PBEsol on HSE06 geometries run on wurtzite AlN (P63mc), Sc on Al's site next to Zr on Al's site, charge 0, spin 1/2, about C1 symmetry, nucleus: N with 3 Al at 1.86 to 1.89 Å and 1 Zr at 2.12 Å, 2.12 Å from the atom with the most spin finished: isotropic ¹⁴N hyperfine coupling a = 10.2 MHz, axial ¹⁴N hyperfine coupling b (A∥ = a + 2b) = 1.71 MHz, quadrupole coupling eQVzz/h of ¹⁴N = -0.85 MHz, net spin on the atom (in its Voronoi cell) = 0.038 electrons